Crystal & Symmetry & System & expt. & Method & Remark & Result \\
\hline
CrZnSF5 & P1 & neutral F vacancy (site 8 of 10), 32-atom cell & - & HSE06 & doubtful: a label or description may not fit the structure that was computed & calculated largest spacing between adjacent energy levels near the Fermi level 1.866 eV; calculated HOMO-LUMO energy gap ΔE$_{HL}$ 1.866 eV \\
AlScY$_2$N$_4$ & C2/m & - & - & HSE06 & - & calculated largest spacing between adjacent energy levels near the Fermi level 1.302 eV; calculated HOMO-LUMO energy gap ΔE$_{HL}$ 1.302 eV \\
Hg$_2$PCl$_2$ & C2/m & C dopant on a P site, 1 in 6 & - & HSE06 & - & calculated largest spacing between adjacent energy levels near the Fermi level 2.476 eV; calculated HOMO-LUMO energy gap ΔE$_{HL}$ 0.000 eV \\
Al7P2As5 & I-4m2 & Zn substituting for Al (site 2 of 4), 1 in 14 & - & BEEF-vdW & - & calculated largest spacing between adjacent energy levels near the Fermi level 1.396 eV; calculated HOMO-LUMO energy gap ΔE$_{HL}$ 0.000 eV \\
SiN$_2$ & Pa$\bar{3}$ & W dopant on a Si site, 1 in 16 & - & HSE06 & - & calculated largest spacing between adjacent energy levels near the Fermi level 2.330 eV; calculated HOMO-LUMO energy gap ΔE$_{HL}$ 1.724 eV; cell spin magnetic moment 2 μ_B; largest local magnetic moment (spin contribution) 1.086 μ_B \\
CdGeP$_2$ chalcopyrite & - & Hf dopant on a Cd site, 1 in 16 & undoped CdGeP2 (I-42d): band gap 1.8 eV (0 K) & PBEsol & doubtful: the moment doesn't fit the electron count, so bands are partly filled on this k-mesh & calculated largest spacing between adjacent energy levels near the Fermi level 0.627 eV; calculated HOMO-LUMO energy gap ΔE$_{HL}$ 0.000 eV \\
β-Y2Si2O7 & C2/m & Mn substituting for Y, 1 in 6 & - & HSE06 & - & calculated largest spacing between adjacent energy levels near the Fermi level 3.171 eV; calculated HOMO-LUMO energy gap ΔE$_{HL}$ 3.171 eV; cell spin magnetic moment 4 μ_B; largest local magnetic moment (spin contribution) 3.578 μ_B \\
Ba$_2$OFAt & C2/m & neutral F vacancy defect, 30-atom cell & - & r2SCAN & - & calculated largest spacing between adjacent energy levels near the Fermi level 2.594 eV; calculated HOMO-LUMO energy gap ΔE$_{HL}$ 0.539 eV \\
ZrSn4S2Se8 & P1 & - & - & HSE06+D3(BJ) & - & calculated largest spacing between adjacent energy levels near the Fermi level 0.855 eV; calculated HOMO-LUMO energy gap ΔE$_{HL}$ 0.855 eV \\
orthorhombic Ba2SiO4 & Pnma & - & - & GW (G0W0@r2SCAN) & - & calculated largest spacing between adjacent energy levels near the Fermi level 6.909 eV; calculated HOMO-LUMO energy gap ΔE$_{HL}$ 6.909 eV \\
InAl3As4 & Pmm2 & Pb substituting for In, 1 in 4 & - & r2SCAN & - & calculated largest spacing between adjacent energy levels near the Fermi level 0.774 eV; calculated HOMO-LUMO energy gap ΔE$_{HL}$ 0.000 eV \\
Ga6AlN7 & Cm & neutral Ga vacancy (site 1 of 6), 28-atom cell & - & r2SCAN0 & doubtful: the moment doesn't fit the electron count, so bands are partly filled on this k-mesh & calculated largest spacing between adjacent energy levels near the Fermi level 1.020 eV; calculated HOMO-LUMO energy gap ΔE$_{HL}$ 0.000 eV; cell spin magnetic moment 2 μ_B; largest local magnetic moment (spin contribution) 0.612 μ_B \\